| Formula | Space group | System | Theory | Remark | Surface energy [J/m2] |
|---|---|---|---|---|---|
| rhombohedral Ni₃Pt₃Ir(101̄1) | R3̄ | d_slab = 11.0 Å | r2SCAN+rVV10 | doubtful: it includes the strain energy of another functional's geometry | 2.66 |
| MgRhSb | F-43m | (110) surface, 8.7 Å film | r2SCAN meta-GGA | - | 1.01 |
| LiCN | Pnma | (010) surface, 9.1 Å film | r2SCAN meta-GGA | - | 0.17 |
| MgAg8Sn2 | C2/m | (110) surface, 7.9 Å film | HSE06 hybrid DFT | doubtful: it includes the strain energy of another functional's geometry | 0.88 |